Simulation summary

1. Ta2Ga [P42/mnm]: DFT (r2SCAN) crystal density 14.29 g cm⁻³, formation energy ΔE<sub>cp</sub> relative to the most competing phases 32 meV per atom, E<sub>coh</sub> per atom 6.53 eV per atom, electronic density of states at the Fermi level N(E<sub>F</sub>) 0.47 per eV per atom